With PET-OMat-S (machine-learned potential), we obtain for Ca8Rh(111) surface in Fm-3m (t_film = 12.7 Å) a surface formation energy of 0.29 J/m2. Calculations on Au3Ge2 in P-1 with r2SCAN yield a DOS within ~0.2 eV of E_F of 0.310 states/eV per atom. Calculations on BeZnTe2 in I-42d with r2SCAN+SOC yield an effective mass of electrons of 0.35 mₑ. Calculations on Pt-site Bi (Bi_Pt) (site 3 of 4) in SnPt4S7Se3 in P3m1 (1 out of 12) with HSE06+D3(BJ) yield a theoretical largest spacing between adjacent energy levels near the Fermi level of 0.327 eV and a theoretical energy separation between the highest filled and lowest empty states of 0.000 eV.